Simulation summary

Task: estimate the LDA on PBEsol geometries result for a random distribution of ruthenium vacancies in ruthenium aluminide [No. 221] (12% of Ru sites, equivalent to 6.1 per 100 total lattice sites).
Answer: g(EF), electronic density of states per atom at the Fermi level 0.76 states/(eV atom)